Computed values

According to rVV10, a two-dimensional (2D) nanosheet of arsenic selenide (As2Se3) (No. 164) (2L) has a cleavage energy of 0.40 J/m2.

According to LDA, a two-dimensional (2D) nanosheet of titanium tin platinum sulfide (TiSnPtS6) (No. 146) (3L) has a cleavage energy of 0.29 J/m2.